Calculated properties

near-interface Ge dangling-bond defect in GeO₂/Ge(001) (three Ge neighbors) after substitution of N for the undercoordinated atom, 1.4 Å from interface 2 on the Ge side by HISS (remark: one site in one model; a metastable level in HSE06; the same calculation in HSE06 missed its lab check) => (0/-1) charge transition level above the Ge VBM 0.55 eV, (-1/-2) charge transition level above the Ge VBM 0.57 eV